First-principles data

| crystal | case | method | remark | initial-state O 1s binding-energy shift (relative to its element's mean in the defect-free film) [eV] | initial-state O 1s binding-energy shift (relative to the same atom without the defect) [eV] |
|---|---|---|---|---|---|
| amorphous InGaZnO4 quenched at 3 K/ps | O atom (bonded to 2 In and 1 Ga; 3.75 Å from the defect) at interstitial H (charge +1; as a hydroxyl; nearest metals Zn at 2.4 Å, Zn at 2.4 Å, In at 2.5 Å, Ga at 2.6 Å and Ga at 2.9 Å) | r2SCAN | not checked against measurements; a learned potential made the glass; includes a lasting rearrangement of the glass; without the cell's charged background, about 0.2 eV higher per unit of positive charge; with the core hole its sign may differ | -0.96 | 0.14 |